{"compound": "monoclinic RbSeO2F", "space_group": "P2_1/m, #11", "method": "HSE06", "remark": "doubtful", "electron band mass [m_e]": 1.15}